crystal; case; functional; result
second transition state in the aqueous cleavage of the Si-Si bond of SiH3-SiH3 (a cluster model of silicon) by OH⁻; "1 further explicit water, etchant at 1 mol/L, associative path; at this point: Si-Si breaks"; B3LYP-D4/C-PCM; "Si-Si distance (bond to the leaving group) 2.720 Å; magnitude of the imaginary frequency 109 cm-1"
first intermediate in the aqueous cleavage of the Si-Si bond of SiH(OH)-SiH2 in the ring SiH(OH)(SiH2)5 (a cluster model of amorphous silicon) by HF; "3 further explicit waters, etchant at 1 mol/L, associative path; at this point: adduct"; B3LYP-D4/C-PCM; "Si-Si distance (bond to the leaving group) 2.352 Å; Si-F distance (new bond) 1.801 Å; angle between the new bond and the bond to the leaving group 90 degrees"